Crystal	Case	Functional	Remark	Result
In-Ga-O in the amorphous phase (In:Ga at. ratio 1:1)	Ga atom (bonded to 4 O; to 5 O without the defect; 2.25 Å from the defect) at an O vacancy (charge 0; the missing O was bonded to 2 In and 1 Ga; nearest metals In at 1.6 Å, In at 1.8 Å, Ga at 2.2 Å, Ga at 3.6 Å and Ga at 3.7 Å)	r²SCAN	such values missed their lab check; a learned potential made the glass	quadrupole coupling C_Q of ⁷¹Ga -16.1 MHz; field-gradient asymmetry η 0.42
polar orthorhombic (Pca21) ZrO2 with Ti on 6.25% of the cation sites	(001) film at -1% biaxial strain, one quasi-random Zr30Ti2O64 cell, uniform polarization reversal through the tetragonal structure	DFT-LDA	the same calculation in r2SCAN+rVV10 missed its lab check; real films switch at far lower fields	intrinsic coercive field from the path's steepest slope (forward) 9.5 MV/cm; intrinsic coercive field from the path's steepest slope (backward) 10.7 MV/cm
interstitial O in amorphous In-Ga-Zn oxide (In:Ga:Zn = 1:2:1)	at a site where it rests at charge 0 as a peroxide ion, with O bonded to Zn at 2.04 Å, Zn at 2.04 Å, Zn at 2.05 Å, and O bonded to Ga at 2.01 Å, In at 2.20 Å	HSE06 (relaxed in HSE06)	a learned potential made the glass; not checked against measurements, and a related check on crystals missed; one site in one model; includes a lasting rearrangement of the glass	effective correlation energy U -1.01 eV
wurtzite AlN with B on 16.7% of the cation sites, with the dopants confined to every second basal plane	stress-free, Al40B8N48 cell, uniform polarization reversal through the layered hexagonal structure	r2SCAN+rVV10	-	spontaneous polarization (half the charge switched along c) 144.6 μC/cm²; mean travel of the anions relative to the cations 1.174 Å; effective charge of an anion over its travel -2.98 e
CH$_{3}$NC(CH$_{3}$)NC* dissociation to CH$_{2}$NC(CH$_{3}$)NC* + H* on the CoSi(100) surface exposing both Co and Si	-	r2SCAN+rVV10//rev-vdW-DF2	not checked against measurements; the slab's lower magnetic state isn't used	reaction energy (each species adsorbed separately) 0.25 eV
wurtzite AlN with Sc on 4.17% of the cation sites	stress-free, one quasi-random Al46Sc2N48 cell, uniform polarization reversal through the layered hexagonal structure	r²SCAN	the same calculation in r2SCAN+rVV10 missed its lab check; real films switch at far lower fields	intrinsic coercive field from the path's steepest slope (forward) 29.7 MV/cm; intrinsic coercive field from the path's steepest slope (backward) 29.7 MV/cm
unsupported MgO(110) film (NaCl structure, Fm-3m, 10 cation layers)	1 adsorbed NH$_{3}$ per face in a 2×2 cell (50 Å²)	one-shot HSE06 on r2SCAN+rVV10 orbitals and geometries	not checked against measurements; sensitive to the arrangement of H; the k-mesh can miss a band edge	ionisation energy (mean of both faces) 5.69 eV; electron affinity (mean of both faces) 1.67 eV; calculated band gap (counting any surface states) 4.02 eV
amorphous SiO2	one Ar atom, at one cell's bottleneck, in a ring of 8 Si and 8 O atoms, centred 2.03 Å from the nearest atom of the undisturbed glass, closest contact Ar to O 2.62 Å	rev-vdW-DF2 on r2SCAN+rVV10 geometries	not checked against measurements; a learned potential made the glass	barrier to permeation (highest point of the easiest path through the glass, relative to the free gas) 1.30 eV; barrier to diffusion (highest point of the easiest path through the glass, relative to the lowest site) 1.54 eV
thermal NbSi$_{2}$ ALD on Si-terminated NbSi$_{2}$(10$\bar{1}$2) with Nb(N(CH$_{3}$)$_{2}$)5 as the niobium precursor and Si$_{3}$H$_{8}$ as the subsequent co-reactant	doses: 10 Pa for 2 s then 100 Pa for 10 s, with 5 s purges	a mean-field microkinetic model on optB88-vdW//rev-vdW-DF2 (worse than guessing on published processes)	this model missed its lab check; growth from the precursor alone may be false; the model has no sink for the precursor's carbon, so any that stays limits growth; saturation is unsure, as dense layers rebuild the surface; no growth of NbSi2, with solid Si3N4 favoured; that may be false, as this functional puts deposition too far uphill; not yet steady	net Nb growth per cycle (100 °C) 0.00 atoms/nm²; net Si growth per cycle (100 °C) 0.00 atoms/nm²
amorphous InGaZnO_x (In/Ga/Zn molar ratio 5/1/6)	metal with a share of the trapped electrons at an O vacancy holding one H (charge -1; with two electrons trapped on metals)	LAK ΔSCF on r2SCAN geometries	not checked against measurements; a learned potential made the glass; without the cell's charged background, about 0.2 eV higher per unit of positive charge; most sites may ionize in a larger cell; most sites are probably less stable than at charge +1	core-level Zn 2p binding-energy shift (relative to its element's mean in the defect-free film, mean over 5 sites where that is Zn) -0.32 eV; core-level Zn 2p binding-energy shift (relative to its element's mean in the defect-free film, lowest of 5 sites where that is Zn) -0.61 eV; core-level Zn 2p binding-energy shift (relative to its element's mean in the defect-free film, highest of 5 sites where that is Zn) -0.08 eV
the aqueous cleavage of the Si-O bond of Si(OH)2F-OSiH3 (a cluster model of SiO2) by acid hydrolysis with H3O⁺	6 further explicit waters, etchant at 1 mol/L, associative path	ωB97M-V/SMD//B3LYP-D4	this method missed its lab check; probably too high, as the hydronium must stay beside the bond	Gibbs energy barrier at 25 °C (largest rise from the reactants or any minimum reached first) 64.2 kJ/mol; log10 of the Eyring rate per bond in s⁻¹ (25 °C, 1 mol/L of etchant) 1.6; log10 of the second-order Eyring rate constant per bond in L mol⁻¹ s⁻¹ (25 °C, dilute limit) 1.6
an extra Co atom in porous organosilicate glass (SiCOH) with two methyl groups to three Si	charge +1, mean over cells	r2SCAN+rVV10 on r2SCAN geometries	not checked against measurements; the glass is a bond-switching model; a saddle is unconfirmed; a lower path may be missing	barrier to migrate 10 Å from its lowest site 0.90 eV